Zr3Ga5 (Cmcm), (100) surface, 8.8 Å film by r2SCAN+SOC (remark: doubtful: it includes the strain energy of another functional's geometry) => surface energy σ 2.04 J/m2
La5Ga4Al (P4/mmm), (110) surface plane, 10.5 Å film by HISS (remark: doubtful: it includes the strain energy of another functional's geometry) => surface energy σ 0.92 J/m2
RhCoZnSn (F-43m), (110) surface plane, 4.3 Å film by HISS (remark: doubtful: it includes the strain energy of another functional's geometry) => surface energy σ 1.19 J/m2
AgNbSe3 (Cmcm), (100) surface, 5.2 Å film by GAM (remark: doubtful: it includes the strain energy of another functional's geometry) => surface energy σ 0.60 J/m2
Mg3Ge2 (P43212), (100) surface plane, 5.3 Å film by MACE-MPA-0 (machine-learned potential) => surface energy σ 0.60 J/m2
Li4BaAs2 (R-3m), (11-20) surface, 11.1 Å film by mBEEF (remark: doubtful: it includes the strain energy of another functional's geometry) => surface energy σ 0.71 J/m2
Sc2MnFeCGe2 (Cm), (010) surface plane, 5.5 Å film by PET-OMat-S (machine-learned potential) => surface energy σ 1.86 J/m2
CsCl-type VRu, (110) surface plane, 12.6 Å film by PET-OMat-S (machine-learned potential) => surface energy σ 2.18 J/m2
Tl2HgSiTe4 (I-42m), (001) surface, 14.0 Å film by LDA (remark: doubtful: it includes the strain energy of another functional's geometry) => surface energy σ 0.68 J/m2
Ag4SnSb (P4/mmm), (110) surface plane, 5.2 Å film by r2SCAN => surface energy σ 0.44 J/m2
MgScRhPd (F-43m), (110) surface plane, 11.2 Å film by optB86b-vdW (remark: doubtful: it includes the strain energy of another functional's geometry) => surface energy σ 1.60 J/m2
CaMgSc2Zn4 (R-3m), (10-10) surface plane, 4.1 Å film by SevenNet-0 (machine-learned potential) => surface energy σ 1.01 J/m2
SrAg2GaGe (I4mm), (100) surface, 9.0 Å film by PBEsol => surface energy σ 0.95 J/m2
SrRuRhP2 (I-4m2), (100) surface plane, 7.9 Å film by LDA (remark: doubtful: it includes the strain energy of another functional's geometry) => surface energy σ 1.77 J/m2
VNi3 (Pmmn), (100) surface plane, 4.0 Å film by LDA (remark: doubtful: it includes the strain energy of another functional's geometry) => surface energy σ 2.94 J/m2
NiAs-type IrSn (P63/mmc), (100) surface plane, 10.0 Å film by r2SCAN => surface energy σ 1.60 J/m2